Simulation summary

When HBr adsorbed on bare α-quartz SiO2(0001), closed by siloxane bridges (coverage 0.70 per nm², intact) is calculated with ωB97M-V//r2SCAN+rVV10 (remark: not checked against measurements), the electronic adsorption energy ΔE_ads, exothermic negative is -0.21 eV.